Q: What does HSE06-D3(BJ)//r2SCAN+rVV10 give for the etch step (*N)SiF3 + HF(g) + NH3(g) → *NH + NH3(g) + SiF4(g) (HF breaking the last Si-N back bond, with NH3 as the proton's relay; once the site has reacted with 2 HF) on amorphous Si₃N₄ functionalized with NH₂ (4.3/nm²) and NH (4.3/nm²) (reaction site: Si, initial bonds to F: 1.57, 1.58 and 1.59 Å, to N: 1.68 Å, bond broken: 1.68 Å, cell area: 1.16 nm²) (remark: one patch of a glass that a learned potential made; one site of one small amorphous model; the reference surface relaxed to a lower form; the surface is metastable, as it has a lower form)?
A: The calculated thin-slab bandgap (before the etch step, surface states included) is 4.88 eV, the highest occupied level of the slab relative to the vacuum level before reaction is -5.74 eV and the lowest unoccupied orbital energy of the initial slab on the absolute vacuum scale is -0.86 eV.

Q: What does ωB97M-V/C-PCM//B3LYP-D4 give for aqueous Ge-O scission with HF as the etching species (GeH(SiH₃)₂-OH cluster for SiGe) (plus 3 explicit H2O, etchant conc. 1 M, proceeding associatively) (remark: this method missed its lab check; the change with temperature is unreliable)?
A: The log10(k_Eyring/s⁻¹) per bond at 80 °C with 1 mol/L etchant is 1.2.

Task: estimate the ωB97M-V/C-PCM//B3LYP-D4 result for the Si–N bond-breaking reaction between OH⁻ and Si(NH₂)₂-NH in the Si3N4 model ring Si(NH₂)₂NH(SiH₂NH)₃ under aqueous conditions (explicit solvation by 3 further H2O, 1 mol dm⁻³ etchant, associative mechanism as an alternative to the lowest route found) (remark: this method missed its lab check; ωB97M-V's Si-N barriers are far below those from measured etch rates).
Answer: Δ‡G at 25 °C (greatest increase from the reactants or any preceding local minimum) 88.1 kJ mol⁻¹

Task: estimate the HSE06 on r2SCAN geometries result for a Zn atom (bonded to 4 O; to 5 O without the defect; 3.77 Å from the defect) at interstitial H (charge -1; as a hydroxyl; nearest metals Zn at 2.2 Å, Zn at 2.3 Å, Zn at 2.4 Å, Zn at 2.4 Å and Zn at 2.5 Å) in non-crystalline In-Zn oxide of metal composition In:Zn = 1:5 (remark: such values missed their lab check; a learned potential made the glass; metals trap two of the electrons, and in HSE06 such forms are almost never as stable as charge +1; includes a lasting rearrangement of the glass).
Answer: zinc-67 quadrupolar coupling C_Q -13.8 MHz

Q: What does r2SCAN+rVV10 give for rock-salt MgO with 1 Nb for Mg and 3 Li for Mg in 16 formula units (lowest arrangement found, stress-free, space group Fmm2, pseudocubic axes a ≤ b ≤ c) (remark: not checked against measurements)?
A: The lattice parameter along the a axis is 4.177 Å, the unit-cell dimension b is 4.215 Å, the c lattice parameter is 4.215 Å, the volume per formula unit is 18.55 Å3 and the maximum deviation of the cell angles from 90° is 0.1 degrees.

Q: What does PBEsol on HSE06 geometries give for rhodium at the gallium position in wurtzite GaN [P6₃mc] (charge -1, spin 3/2, about C3v symmetry, nucleus: Ga with 4 N at 1.90 to 1.96 Å, 3.2 Å from the atom with the most spin, mean of 3 alike)?
A: The ⁶⁹Ga quadrupolar coupling constant CQ is -10.5 MHz and the Voronoi atomic spin population ρ is 0.010 electrons.

Q: What does r2SCAN meta-GGA give for B on Mg's site in MgO [Fm-3m] (net spin 0 μB at charge +1 and 1 μB at charge 0) (remark: this method missed its lab check)?
A: The trap level Et − Ev (+/0) is 4.74 eV and the donor ionization energy (+/0) is 0.95 eV.

Task: estimate the TASK result for interstitial H near the interface of HfO2 on Ge(001) (7.0 Å into the Ge from interface 1, the upper (001) face of Ge against HfO2, bonded to 2 Ge at charge +1, bonded to 1 Ge at charge -1) (remark: one site in one model; the same calculation in HSE06 missed its lab check).
Answer: defect level (+1/-1) above EV of germanium 0.35 eV

Q: What does rev-vdW-DF2 give for the reaction H2* → 2 H* on Rh(211) precovered with 7.5 O per nm² (1.07 nm² cell) (remark: this method missed its lab check on clean surfaces' barriers; any barrier to entering the layer is left out)?
A: The Ea,app (from the gas-phase reactant) is -0.31 eV.

Q: What does PBE0-D3(BJ)//ωB97X-D3(BJ) give for the reactant complex of the gas-phase ligand exchange Co(tmeda)Cl2 + Al(CH3)3 → Co(tmeda)(CH3)Cl + Al(CH3)2Cl (quartet; tmeda: tetramethylethylenediamine) (remark: not checked against measurements)?
A: The relative enthalpy at 298 K (vs. separated reactants) is -73.5 kJ mol⁻¹.

Q: What does ωB97M-V/C-PCM//B3LYP-D4 give for the Si(OH)₂F-CH₃ + H2O reaction (aqueous, NH₃-assisted, Si-C cleavage, low-k OSG cluster model) (plus 3 explicit H2O, etchant conc. 1 M, proceeding associatively) (remark: this method missed its lab check)?
A: The ΔG(separated reactants → reactant complex) at 25 °C is 19.2 kJ mol⁻¹, the free energy of TS1 (Si–O formation with H transfer) relative to the isolated reactants at 25 °C is 59.9 kJ mol⁻¹, the Gibbs free energy of the intermediate (adduct) relative to the separated reactants at 25 °C is 38.7 kJ mol⁻¹, the free energy of the second transition state (Si–C bond breaking and hydrogen transfer) relative to the isolated reactants at 25 °C is 155.2 kJ mol⁻¹ and the ΔG(separated reactants → product complex) at 25 °C is -69.1 kJ mol⁻¹.

Q: What does r2SCAN ΔSCF on HSE06 geometries give for a Ga atom (bonded to 1 H at 1.55 Å and 3 N at 1.98 to 1.99 Å; bonded to the added H; 0.7 Å into the Al0.25Ga0.75N from the interface at the metal face (0001) of Al0.25Ga0.75N) at interstitial H (charge -1; 0.9 Å into the amorphous Si3N4 from the interface at the metal face (0001) of Al0.25Ga0.75N) in a stack of polar-oriented Al₀.₂₅Ga₀.₇₅N with Si₃N₄ overlayers (remark: atoms' shifts narrowly missed their lab check; one small model of the interface; a bond of the stack has broken)?
A: The ΔEB(Ga 2p) with respect to the mean EB inside the Al₀.₂₅Ga₀.₇₅N without the defect is -0.78 eV.

Q: What does PBE0-D3(BJ) on r2SCAN+rVV10 geometries give for the reaction Y-O + NH3 → Y-NH2 + H-O of one molecule with one Y-O bond in a-Y₂O₃ (one typical site: 2.21 Å bond, attacked Y with 6 O neighbors, leaving O with 4 Y neighbors, angles to the bond 94°, 106° and 132°) (remark: the same calculation in r2SCAN+rVV10 missed its lab check on reaction energies; a learned potential made the glass; other bonds change too; the search is unsure in glasses with a metal; the attacked bond doesn't fully break; includes a lasting rearrangement of the glass)?
A: The energy of reaction from the separated gas molecule and glass, negative when energetically favored is 1.38 eV.

Q: What does RPBE//rev-vdW-DF2 give for the reaction SiN(C(CH3)(NCH3))(CH3)* → Me-amd* + Si* on Co(0001) (Me-amd: N,N'-dimethylacetamidinate)?
A: The barrier height from the adsorbed reactant to the transition state is 0.77 eV.

Q: What does HSE06 on r2SCAN geometries give for an O atom (bonded to 4 Zn; to 3 Zn without the defect; 3.29 Å from the defect) at an O vacancy with one H 3.9 Å away (charge -1; as H on metal; the missing O was bonded to 4 Zn; the metals nearest to the vacant site are Zn at 1.6 Å, Zn at 1.8 Å, Zn at 1.9 Å, Zn at 2.1 Å and Zn at 2.9 Å) in amorphous Ga-Zn oxide (Ga:Zn = 1:2) (remark: such values missed their lab check; a learned potential made the glass; it may ionize in a larger cell; metals trap two of the electrons, and in HSE06 such forms are almost never as stable as charge +1)?
A: The oxygen-17 quadrupolar coupling C_Q is -2.70 MHz.

Task: estimate the r2SCAN meta-GGA result for Cu at the coincidence-site interface formed by joining Mo(110) to Ti(0001) (1.05 nm² of interface per solute atom, supercell with 15:14 surface cells, rotation angle 0.4°, in-plane strains in Ti of 1.4% and -0.6%) (remark: not checked against measurements; an idealized interface, with no sites tried inside the Ti; the partner has distorted; may depend strongly on the coverage).
Answer: minimum segregation energy over all sites, relative to a substitutional site in bulk Mo (negative if bound) -1.48 eV

Q: What does HSE06 on r2SCAN geometries give for an O atom (bonded to 2 In, 1 Ga and 1 Zn at 1.91 to 2.23 Å) in a-InGaZnO (In:Ga:Zn = 3:2:1) (pristine, quenched model 7) (remark: such values missed their lab check; a learned potential made the glass)?
A: The oxygen-17 quadrupolar coupling C_Q is -1.31 MHz.

Q: What does PBEsol on r2SCAN geometries give for an extra Ti atom in amorphous HfO2 (charge 0, mean over cells' lowest sites) (remark: not checked against measurements; a learned potential made the glass; an electronic state is unsure; the glass settled further in some cells; this method may prefer other sites)?
A: The E_sol (ref. bulk Ti) is 0.47 eV and the solution energy referenced to the isolated Ti atom is -5.36 eV.

Q: What does HSE06 hybrid DFT give for scandium at the hafnium position neighboring zirconium at the hafnium position in m-HfO₂ (charge +1, spin 1, about C1 symmetry, nucleus: Zr with 7 O at 2.04 to 2.28 Å, part of the defect, 4.53 Å from the atom with the most spin) (remark: the isotropic part lacks core polarization)?
A: The ⁹¹Zr anisotropic hyperfine coupling constant b (A∥ = a + 2b) is -0.08 MHz.

Q: What does RPBE on r2SCAN geometries give for Fe migration by the interstitial mechanism in TiB2 [P6/mmm] (remark: not checked against measurements; may not be converged with the cell's size)?
A: The formation energy of the highest transition state for Fe migration, referenced to bulk Fe is 7.72 eV.

Task: estimate the r2SCAN meta-GGA result for boron at the silicon position neighboring titanium at the hafnium position in zircon-type HfSiO₄ (lowest-energy structure taken separately for each charge) (remark: the pair may not be bound; the supercell may bias an open shell's anisotropy; not checked against measurements).
Answer: rate of change of the formation energy with equibiaxial tensile strain in (001), charge -3, Fermi level at the top of the valence band -25 meV/%, lowest slope of formation energy vs. tensile strain among defect orientations, uniaxial stress along [100], charge -3, Fermi level at the valence band maximum -34 meV/% and max. dE_f/dε over orientations (uniaxial stress ∥ [100], tensile ε > 0, q = -3, EF = E_VBM) 10 meV/%

Task: estimate the B2GP-PLYP-D3(BJ)//ωB97X-D3(BJ) result for gaseous NbF5(py) (name: pentafluoro(pyridine)niobium) (remark: not checked against measurements).
Answer: vertical IP 10.70 eV, first adiabatic ionization energy 10.32 eV, vertical EA 0.58 eV, adiabatic electron affinity EA_ad 1.24 eV and anion VDE 1.87 eV

Task: estimate the DD-RSH-CAM result for Bi on Al's site in InAlP2 [P-4m2].
Answer: 0–0 transition energy for electron capture starting from charge state +1 1.36 eV, E_rel (e⁻ capture at q = +1) 0.17 eV, average vibrational quantum for electron capture by a centre of charge +1 38 meV, lower bound on the Huang–Rhys factor S for electron capture in charge state +1 4.4, classical ΔEb for nonradiative electron capture at charge +1 2.06 eV and emission maximum assuming radiative electron capture by a center of charge +1 1.19 eV

Task: estimate the HSE06 on r2SCAN geometries result for an O atom (bonded to 2 In, 1 Ga and 1 Zn at 1.84 to 2.52 Å) in a-InGaZnO (In:Ga:Zn = 4:1:1) (pristine, quenched model 5) (remark: such values missed their lab check; a learned potential made the glass).
Answer: oxygen-17 quadrupolar coupling C_Q -3.33 MHz

Task: estimate the r2SCAN meta-GGA result for an In atom (bonded to 4 O and 1 H; to 5 O without the defect; 1.82 Å from the defect) at an O vacancy holding one H (charge +1; as H on metal; the missing O was bonded to 1 In and 2 Zn; nearest metals Zn at 1.8 Å, In at 2.1 Å, Zn at 2.4 Å, Zn at 3.4 Å and Zn at 3.5 Å) in non-crystalline In-Zn oxide of metal composition In:Zn = 1:1 (remark: such values missed their lab check, which had only other elements; a learned potential made the glass; the structure isn't a minimum in HSE06).
Answer: C_Q(¹¹⁵In) 277 MHz and asymmetry parameter η of the electric field gradient tensor 0.66

Q: What does detailed balance with unit sticking on r2SCAN+rVV10//rev-vdW-DF2 give for Al(C₂H₅)₂Cl* on Al-terminated D0₂₃ (tI16) ZrAl₃(110) (remark: the same calculation in rev-vdW-DF2 missed its lab check on binding energies; some starts fell apart, so it may be short-lived)?
A: The common logarithm of the desorption rate coefficient k_des in s⁻¹ at 200 °C is -0.4, the common logarithm of the desorption rate coefficient k_des in s⁻¹ at 300 °C is 2.7 and the common logarithm of the desorption rate coefficient k_des in s⁻¹ at 400 °C is 4.9.

Task: estimate the r2SCAN meta-GGA result for an O atom (bonded to 2 In and 2 Zn; 2.74 Å from the defect) at an O vacancy holding two H (charge +2; as one H on metal and a hydroxyl; the missing O was bonded to 2 In and 2 Zn; nearest metals In at 2.1 Å, Zn at 2.1 Å, Zn at 2.4 Å, In at 2.8 Å and Zn at 3.0 Å) in non-crystalline In-Zn oxide of metal composition In:Zn = 1:2 (remark: such values missed their lab check; a learned potential made the glass; the sign means little, as η is near 1).
Answer: oxygen-17 quadrupolar coupling C_Q 1.78 MHz and asymmetry parameter η of the electric field gradient tensor 0.93

Q: What does rev-vdW-DF2 give for adsorbed CH₃CH(CH₂)O on Si/Ti-terminated Ti₅Si₃(0001) (remark: this method missed its lab check; the program warned about an electronic state; some starts fell apart, so it may be short-lived)?
A: The formation energy referenced to gas-phase CH₄, H₂O and H₂ is -0.01 eV.

Q: What does rev-vdW-DF2 on r2SCAN+rVV10 geometries give for the reaction In-O + NH3 → In-NH2 + H-O of one molecule with one In-O bond in a-In₂O₃ (for one 2.21 Å bond chosen for a low-energy transition state, attacked In bonded to 5 O, leaving O bonded to 4 In at 86°, 94° and 146° to that bond) (remark: barely checked against measurements; a learned potential made the glass; other bonds change too; probably about 0.2 eV too low, to judge by coupled cluster on molecules; the search is unsure in glasses with a metal)?
A: The activation energy relative to the molecule's lowest-energy state next to the bond is 0.37 eV.

Task: estimate the GGA-PBEsol result for the band of the bend of OH bonded to Si (the 2nd highest in wavenumber of 3 such; one mode per cell) at the reacting site after the step O-H* + RuCpEt(CO)2 → O-Ru(C5H5)(CO)2* + C2H6 on α-cristobalite SiO₂(101) surface with 4.9 single silanol groups per nm² (cell area 1.6 nm²) (remark: not checked against measurements; the product may have lower forms).
Answer: out-of-plane IR intensity per cell 9.3 km/mol

Task: estimate the r2SCAN meta-GGA result for the substitutional Al-Ti pair (both on Ru sites) in hexagonal Ru [P6₃/mmc] (supercell size 96 sites, actual separation 5.05 Å, lattice-site separation 5.06 Å, 1 shared neighboring host atom).
Answer: change in relaxation volume upon pair formation -0.1 Å3, maximum host-atom displacement 0.03 Å, Bader charge on Al 2.00 e, closest Al-Ru contact 2.65 Å, displacement of Al from the ideal lattice site 0.00 Å and Bader charge on Ti 1.43 e

Q: What does ωB97M-V/SMD//B3LYP-D4 with 12 explicit outer waters plus a DLPNO-CCSD(T) correction found without them give for the conversion of [Ag(C₂H₂N₃)(H₂O)] to [Ag(C₂H₂N₃)₂]⁻ in water by uptake of one C₂H₂N₃⁻ anion and loss of H₂O (ligand, in any protonation state: 1,2,4-triazole) (remark: the same calculation in ωB97M-V/SMD missed its lab check; the method's mean absolute error on like measurements is 2.3 log units)?
A: The log stability constant (log₁₀ K) at 25 °C is 6.3.